Calculated properties

- MoWC2 (Pmm2), 1 + 1 superlattice: DFT (PBEsol) average distance d_avg from Mo to the 6 nearest atoms 2.189 Å